Ba₄TiP₄ in P4̄3n, cubic, calculated at 300 K by r2SCAN+rVV10 -> frequency below which heat is carried in 100 nm grains (50%) 29 cm-1, frequency below which heat is carried in 100 nm grains (90%) 56 cm-1
NaCuO in I4/mmm, tetragonal, calculated at 300 K by r2SCAN -> frequency below which heat is carried in 100 nm grains (50%) 69 cm-1, frequency below which heat is carried in 100 nm grains (90%) 188 cm-1
scandium niobate in C2/m, monoclinic, calculated at 600 K by r2SCAN -> frequency below which heat is carried in 100 nm grains (50%) 97 cm-1, frequency below which heat is carried in 100 nm grains (90%) 442 cm-1
MgNiGe₂O₆ in C2/c, monoclinic, calculated at 300 K by r2SCAN+U -> frequency below which heat is carried in 100 nm grains (50%) 84 cm-1, frequency below which heat is carried in 100 nm grains (90%) 226 cm-1
Cd₄TeSe₂S in I4̄2m, tetragonal, calculated at 300 K by r2SCAN+rVV10 -> frequency below which heat is carried in 100 nm grains (50%) 32 cm-1, frequency below which heat is carried in 100 nm grains (90%) 91 cm-1
Cu2HgGeSeS3 in Cm, at 300 K by r2SCAN -> frequency below which heat is carried in 100 nm grains (50%) 36 cm-1, frequency below which heat is carried in 100 nm grains (90%) 100 cm-1
PtCrSbO₆ in P4₂nm, tetragonal, calculated at 300 K by r2SCAN+U -> frequency below which heat is carried in 100 nm grains (50%) 114 cm-1, frequency below which heat is carried in 100 nm grains (90%) 241 cm-1
La₃MgAlSe₇ in P6₃, hexagonal, calculated at 600 K by r2SCAN+rVV10 -> frequency below which heat is carried in 100 nm grains (50%) 36 cm-1, frequency below which heat is carried in 100 nm grains (90%) 115 cm-1
fergusonite-type europium orthotantalate, calculated at 300 K by r2SCAN -> frequency below which heat is carried in 100 nm grains (50%) 84 cm-1, frequency below which heat is carried in 100 nm grains (90%) 364 cm-1
PdPtTeO6 in P-31c, at 600 K by r2SCAN -> frequency below which heat is carried in 100 nm grains (50%) 83 cm-1, frequency below which heat is carried in 100 nm grains (90%) 169 cm-1
Ag₂ZnSnTe₃S in Cm, monoclinic, calculated at 300 K by r2SCAN+rVV10 -> frequency below which heat is carried in 100 nm grains (50%) 35 cm-1, frequency below which heat is carried in 100 nm grains (90%) 77 cm-1
Ca₃YRhO₆ in R3̄c, rhombohedral, calculated at 300 K by r2SCAN -> frequency below which heat is carried in 100 nm grains (50%) 92 cm-1, frequency below which heat is carried in 100 nm grains (90%) 277 cm-1
YAu₂(SO₄)₄ in C2/m, monoclinic, calculated at 600 K by r2SCAN -> frequency below which heat is carried in 100 nm grains (50%) 50 cm-1, frequency below which heat is carried in 100 nm grains (90%) 535 cm-1
BiRhS in P2₁3, cubic, calculated at 600 K by r2SCAN -> frequency below which heat is carried in 100 nm grains (50%) 55 cm-1, frequency below which heat is carried in 100 nm grains (90%) 79 cm-1
SrMg₂P₂ in P3̄m1, trigonal, calculated at 600 K by r2SCAN -> frequency below which heat is carried in 100 nm grains (50%) 88 cm-1, frequency below which heat is carried in 100 nm grains (90%) 207 cm-1
NiGa2GeO6 in C2/c, at 300 K by r2SCAN+U -> frequency below which heat is carried in 100 nm grains (50%) 97 cm-1, frequency below which heat is carried in 100 nm grains (90%) 237 cm-1